compound, system, theory, remark, lower bound on log10(r_uptake on Ru(0001) / r_uptake on SiO2) at 250 °C, lower bound on log10(r_uptake on Ru(0001) / r_uptake on SiO2) at 400 °C, lower bound on log10(r_uptake on Ru(0001) / r_uptake on SiO2) at 550 °C, upper limit of log10(R_Ru(0001)/R_SiO2) for uptake at 250 °C, upper limit of log10(R_Ru(0001)/R_SiO2) for uptake at 400 °C, upper limit of log10(R_Ru(0001)/R_SiO2) for uptake at 550 °C
clean Ru(0001) compared with amorphous SiO2 with an OH density of 4.1 nm⁻², "initial uptake of MoCl5 after the inhibitor 3-hexyne (100 Pa; a full layer wherever it stays), precursor partial pressure 10 Pa", transition-state theory on rev-vdW-DF2//r2SCAN+rVV10 (no better than guessing on published processes), "this method missed its lab check on sticking probabilities; first steps on ideal surfaces, not a film's selectivity; one patch of a glass that a learned potential made; the limits are for a further step that takes 1 s or no time; the slab has a lower form; this approach missed its lab check on selectivity; uptake on Ru(0001) is rough; uptake on SiO2 may be too low", -3.8, -6.0, -7.4, 0.5, 0.2, -0.1